Calculated properties

Task: estimate the PBEsol result for a neutral H interstitial defect in GeSi5N8 (R-3m) (28-atom cell, from the pure elements).
Answer: defect formation energy 2.93 eV

Task: estimate the MACE-MPA-0 (machine-learned potential) result for a neutral missing Ga atom in GaAl2PAs2 (P3m1) (24-atom cell, from the pure elements).
Answer: defect formation energy 3.09 eV

Q: What does PBEsol give for a neutral Al-on-Sb antisite in Al4PAs2Sb (R3m) (32-atom cell, from the pure elements) (remark: doubtful)?
A: The defect formation energy is 1.68 eV.

Task: estimate the MACE-MPA-0 (machine-learned potential) result for a neutral Si-on-W antisite in WMoGeSi3 (P4mm) (24-atom cell, from the pure elements).
Answer: defect formation energy 3.71 eV